## low-cristobalite SiO2(101) carrying 2.4 TMS-capped sites (OSiMe3) and 2.4 OH per nm², reaction O-H* + InMe3 → O-InMe2* + CH4 (first ligand exchange), in-plane supercell area of 1.63 nm²
r2SCAN+rVV10 results
new In-O bond length in the product: 2.09 Å

## scission of surface-bound B2 to 2 surface-bound B atoms on the Co/Si termination of CoSi(100)
harmonic transition-state theory on optB88-vdW//rev-vdW-DF2 results
remark: the same calculation in rev-vdW-DF2 missed its lab check on barriers; the surface itself rearranges; the saddle has no imaginary mode on a rigid slab
log10 kf(200 °C) in s⁻¹: -6.3
log10 kf(300 °C) in s⁻¹: -2.9
log10 kf(400 °C) in s⁻¹: -0.4

## complex of Mo(C2H5)2Cl2 with Zn(C2H5)Cl formed when Mo(C2H5)Cl3 and Zn(C2H5)2 exchange ligands in the gas phase, 2S+1 = 3
ωB97X-D3(BJ) results
Mayer bond order (MBO) of the additional Cl–Zn bond linking the reactants: 0.48
total Hirshfeld charge of the reactant 1 fragment: -0.22 e
summed atomic spin populations Σρ_spin of the reactant 1 fragment: 1.95

## interstitially incorporated Ge in amorphous W64B20N16, atom relaxed after insertion at the largest voids, unweighted mean over sites
r2SCAN results
remark: a learned potential made the glass
QB(Ge) at the TS of the lowest-Ea hop: -0.26 e
atomic volume of Ge from Bader analysis, saddle point of the easiest hop: 15.4 Å^3
magnetic moment of Ge at the easiest hop's saddle: 0 μB
shortest interatomic distance to Ge at the saddle point of the minimum-barrier jump: 2.26 Å

## amorphous mixed oxide of indium, gallium and zinc in the atomic proportions 3:1:1, In atom (neighbours O at 2.09, 2.09, 2.12, 2.25, 2.37 and 2.63 Å; nearest metal Zn at 3.10 Å; 4.82 Å from the defect) at an O vacancy with one H 2.2 Å away (charge 0; as H on metal; the missing O was bonded to 2 In and 1 Ga; the metals nearest to the vacant site are In at 1.7 Å, Ga at 1.9 Å, In at 2.9 Å, Zn at 3.2 Å and In at 3.4 Å)
LAK on r2SCAN geometries results
remark: not checked against measurements; a learned potential made the glass; it may ionize in a larger cell; the isotropic part lacks core polarization; this form is never the stable one in HSE06
isotropic hyperfine constant A_iso of ¹¹⁵In: 156 MHz
A_min(¹¹⁵In) (hyperfine principal value of smallest magnitude): 153 MHz
principal hyperfine parameter Aii of ¹¹⁵In (second largest in magnitude): 154 MHz
¹¹⁵In HFCC (largest-magnitude principal component): 161 MHz

## CMo (P-6m2), Ag diffusing by the vacancy mechanism, Mo sublattice, paired with V_Mo, rich limits at the elemental references or the onset of spontaneous vacancy formation, other compounds not considered
r2SCAN results
remark: this method missed its lab check; diffusion in real samples may be far faster
Ea for diffusion, equilibrium cv, Mo-rich: 8.43 eV
Ea for diffusion, equilibrium cv, C-rich: 8.00 eV

## Al2O3/In0.5Ga0.5As(001) stack (As-terminated substrate), added O atom (bonded to 1 H at 0.96 Å and 2 Al at 1.84 to 2.05 Å; 0.7 Å into the amorphous Al2O3 from the interface) at an As dangling bond (backed by one Al, one Ga and one In) with added OH (charge -1; spin moment 1 μB; 0.1 Å into the In0.5Ga0.5As from the interface) in a stack
HSE06 ΔSCF results
remark: atoms' shifts narrowly missed their lab check; one small model of the interface; the alloy is an ordered stand-in; the mean of any spin-split line; the passivant doesn't stay bonded at the defect; the defect has rebonded away from its first site
O 1s binding energy shift relative to the average inside the defect-free amorphous Al2O3: -0.39 eV

## amorphous gallium-zinc oxide (2:1 Ga:Zn), O atom (bonded to 2 Ga and 1 Zn; 3.22 Å from the defect) at an O vacancy (charge 0; the missing O was bonded to 3 Ga; nearest metals Ga at 1.4 Å, Ga at 1.6 Å, Ga at 2.0 Å, Zn at 3.4 Å and Ga at 3.5 Å)
HSE06 on r2SCAN geometries results
remark: such values missed their lab check; a learned potential made the glass
C_Q (e²qQ/h) of ¹⁷O: -4.97 MHz

## anatase (O2Ti), Al substitutional on Ti next to a N substitutional on O, charge +4, C1 symmetry, local vibrational mode: the 3rd highest of 4
r2SCAN results
remark: its lab check passed, but had no case like this; the structure may be metastable in r2SCAN; may lie within the host's longitudinal optical band
harmonic vibrational frequency: 924 1/cm
harmonic vibrational frequency with the defect's ¹⁴N replaced by ¹⁵N: 920 1/cm

## first transition state of wet HF etching of the Si-N bond in Si(NH2)(OH)2-NH2, a silicon nitride cluster model, with H3PO4 in the solution, 3 further explicit waters, etchant at 1 mol/L, its parts already together, associative path; at this point: Si-O forms
B3LYP-D4/C-PCM results
r(Si–N_leaving): 1.839 Å
absolute value of the imaginary frequency: 70 1/cm
silicon–oxygen separation along the forming bond: 2.654 Å
angle between the forming bond and the leaving-group bond: 169 degrees

## GeF3-NHGe(OH)3 + H3O⁺ acid hydrolysis reaction (aq, Ge–N cleavage, cluster model of oxidized Ge nitride surface), with 3 extra explicit water molecules and 1 M etchant, via an associative route
ωB97M-V/C-PCM//B3LYP-D4 results
remark: this method missed its lab check; in ωB97M-V/SMD it lies below a neighboring minimum, so is no barrier from that side; probably too high, as the hydronium must stay beside the bond
activation free energy from the separated reactants to the first transition state (Ge–O bond formation) at 25 °C: 40.8 kJ/mol
G(TS3, H transfer) − G(isolated reactants) at 25 °C: 18.9 kJ/mol

## diamond cubic Si, substitutional Au dopant next to a Cr interstitial, charge 0, spin 3/2, about C3v symmetry, nucleus: Si with 4 Si at 2.36 Å, 6.07 Å from the atom with the most spin, mean of 6 alike
HSE06 results
remark: may be spin-contaminated; sensitive to the k-mesh; the isotropic part lacks core polarization
isotropic hyperfine interaction with the ²⁹Si nucleus: 6.30 MHz
axial spin-dipolar term b of the ²⁹Si A-tensor (A∥ = a_iso + 2b): 1.05 MHz